{"compound": "WN (0001)/Sr₃V₂O₈ (0001)", "method": "r2SCAN+rVV10 with HSE06 band edges", "remark": "this method failed a lab check: a barrier's change between two metals on one substrate", "n-SBH [eV]": 0.498, "p-SBH [eV]": 4.73}
{"compound": "WGe₂/CdSe (0001) interface", "method": "r2SCAN with HSE06 band edges", "remark": "this method failed a lab check: a barrier's change between two contacts on one III–V crystal; this method failed a lab check: a barrier's change between two nitrides or other such compounds on Si or Ge", "n-SBH [eV]": -0.605, "p-SBH [eV]": 2.02}
{"compound": "Sb (0001)/HfS₂ (0001)", "method": "r2SCAN+rVV10 with HSE06 band edges", "remark": "this method failed a lab check: a barrier's change between two metals on one substrate", "n-SBH [eV]": 0.254, "p-SBH [eV]": 1.59}
{"compound": "HfRu (110)/tetragonal BaTiO₃ (110)", "method": "r2SCAN+rVV10 with HSE06 band edges", "remark": "this method failed a lab check: a barrier's change between two metals on one substrate", "n-SBH [eV]": 0.0155, "p-SBH [eV]": 3.27}
{"compound": "IrGe (011)/KAgO (110)", "method": "r2SCAN+rVV10 with HSE06 band edges", "remark": "this method failed a lab check: a barrier's change between two metals on one substrate", "n-SBH [eV]": 0.329, "p-SBH [eV]": 2.63}
{"compound": "LiGa (100)/Ag₂SO₄ (001)", "method": "r2SCAN+rVV10 with HSE06 band edges", "remark": "this method failed a lab check: a barrier's change between two metals on one substrate", "n-SBH [eV]": 0.841, "p-SBH [eV]": 2.32}
{"compound": "Fm-3m Th(111) on 4H SiC(0001)A", "method": "r2SCAN+rVV10 with HSE06 band edges", "remark": "this method failed a lab check: a barrier's change between two metals on one substrate", "n-SBH [eV]": 1.66, "p-SBH [eV]": 1.48}
{"compound": "NiSi₂/GaAs (110) interface", "method": "r2SCAN with HSE06 band edges", "remark": "this method failed a lab check: a barrier's change between two contacts on one III–V crystal; this method failed a lab check: a barrier's change between two nitrides or other such compounds on Si or Ge", "n-SBH [eV]": 0.569, "p-SBH [eV]": 0.656}
{"compound": "Pm-3m TbZn(100) on I4/mmm Ba2HfS4(001)", "method": "r2SCAN+rVV10 with HSE06 band edges", "remark": "this method failed a lab check: a barrier's change between two metals on one substrate; 4f levels left out", "n-SBH [eV]": -1.18, "p-SBH [eV]": 2.80}
{"compound": "MgCu₂ (111)/AlAsO₄ (0001)", "method": "r2SCAN+rVV10 with HSE06 band edges", "remark": "this method failed a lab check: a barrier's change between two metals on one substrate", "n-SBH [eV]": 0.782, "p-SBH [eV]": 5.45}
{"compound": "I4/mmm Gd2BiO2(001) on Pnnm OsSb2(010)", "method": "r2SCAN+rVV10 with HSE06 band edges", "remark": "this method failed a lab check: a barrier's change between two metals on one substrate; 4f levels left out", "n-SBH [eV]": 0.151, "p-SBH [eV]": 0.734}
{"compound": "Mo (110)–MgAl₂O₄ (001) interface", "method": "r2SCAN+rVV10 with HSE06 band edges", "n-SBH [eV]": 2.83}
{"compound": "SrSn (010)/Li₂CN₂ (100), fit 2", "method": "r2SCAN+rVV10 with HSE06 band edges", "remark": "this method failed a lab check: a barrier's change between two metals on one substrate", "n-SBH [eV]": 1.49, "p-SBH [eV]": 3.43}
{"compound": "Cu/InAlP₂ (001) interface", "method": "r2SCAN with HSE06 band edges", "remark": "this method failed a lab check: a barrier's change between two contacts on one III–V crystal; this method failed a lab check: a barrier's change between two nitrides or other such compounds on Si or Ge", "n-SBH [eV]": 1.10, "p-SBH [eV]": 1.13}
{"compound": "NbAs (101)/Zn₂SnO₄ (010) [spinel (110)]", "method": "r2SCAN+rVV10 with HSE06 band edges", "remark": "this method failed a lab check: a barrier's change between two metals on one substrate", "n-SBH [eV]": 0.0961, "p-SBH [eV]": 2.72}
{"compound": "NiSb₂ (101)/rhombohedral CuAlO₂ (01-12)", "method": "r2SCAN+rVV10 with HSE06 band edges", "remark": "this method failed a lab check: a barrier's change between two metals on one substrate", "n-SBH [eV]": 2.07, "p-SBH [eV]": 1.43}
{"compound": "Cu₂SnTe₃ (101)/cubic HfO₂ (111)", "method": "r2SCAN+rVV10 with HSE06 band edges", "remark": "this method failed a lab check: a barrier's change between two metals on one substrate", "n-SBH [eV]": 1.67, "p-SBH [eV]": 3.76}
{"compound": "ZrGe₂ (001)/AgAlTe₂ (110), fit 3", "method": "r2SCAN+rVV10 with HSE06 band edges", "remark": "this method failed a lab check: a barrier's change between two metals on one substrate", "n-SBH [eV]": 1.09, "p-SBH [eV]": 0.872}
{"compound": "single-layer ZrSe₃ contacted by TiTe₂", "method": "r2SCAN+rVV10 with HSE06 band edges", "remark": "this method failed a lab check: a barrier's change between two contacts, against spectra", "n-SBH [eV]": 0.455, "p-SBH [eV]": 0.769}
{"compound": "Ta₂C (0001)/Ar (111)", "method": "r2SCAN+rVV10 with HSE06 band edges", "remark": "this method failed a lab check: a barrier's change between two metals on one substrate", "n-SBH [eV]": 4.34, "p-SBH [eV]": 6.07}
{"compound": "ZrPtGe (001)/CdTe (100)", "method": "r2SCAN+rVV10 with HSE06 band edges", "remark": "this method failed a lab check: a barrier's change between two metals on one substrate", "n-SBH [eV]": 0.710, "p-SBH [eV]": 0.581}
{"compound": "interface between a-Nb₀.₈Zr₀.₂O₂.₄ and 4H-SiC", "method": "r2SCAN with hybrid band edges", "remark": "a learned potential made the glass; this method failed a lab check: barrier for electrons", "conduction band discontinuity (barrier for electrons) [eV]": -0.289}
{"compound": "TiN (100)/Ba₃As₁₄ (001)", "method": "r2SCAN+rVV10 with HSE06 band edges", "remark": "this method failed a lab check: a barrier's change between two metals on one substrate", "n-SBH [eV]": 0.965, "p-SBH [eV]": 0.794}
{"compound": "single-layer MoS₂ contacted by Ti (11-20)", "method": "r2SCAN+rVV10 with HSE06 band edges", "remark": "the sheet didn't stay whole; this method failed a lab check: a barrier's change between two contacts, against spectra", "n-SBH [eV]": 1.15, "p-SBH [eV]": 0.926}